Computed values

| Compound | System | Functional | Remark | Result |
|---|---|---|---|---|
| rhodium interstitial in amorphous Al2SiO5 | defect charge 0, ensemble average over cells | DFT (r2SCAN) | a learned potential made the glass | Bader atomic charge of Rh at the migration starting point -0.06 e; total spin magnetic moment at the initial NEB endpoint 1 μB; dNN(Rh) in the initial state of migration 2.10 angstrom; E_strain(IS) of the amorphous host, migration 0.87 eV |
| sp²-bonded a-BN with one extra Rh atom | defect charge +1, ensemble average over cells | DFT (r2SCAN) | the glass is a bond-switching model; a saddle is unconfirmed | QTAIM charge of Rh at the transition state of migration 0.34 e; net spin moment at the transition state of migration 0.0 μB; distance between Rh and the closest neighboring atom in the activated state of migration 1.98 angstrom; distortion energy of the amorphous matrix at the saddle point for migration 0.28 eV |